monoclinic Sr2Pd2In (space group C2/c, no. 15), uniaxial [001] strain of -0.8% by PBEsol → electronic DOS in a window of about ±0.2 eV centered on the Fermi energy 0.411 states/eV per atom, E_strain 0.306 meV/atom, applied uniaxial stress (σ > 0 for tension) -0.493 GPa